Compound	Symmetry	Case	Functional	Average cell edge a reduced to the host unit cell [Å]	Average lattice parameter c referred to the host unit cell [Å]
aluminum nitride (AlN)	P63mc, No. 186	ordered alloy with Zn substituting for 1 of 8 Al atoms, wurtzite structure, neutral Al7ZnN8 cell of symmetry P3m1	RPBE	3.160	5.116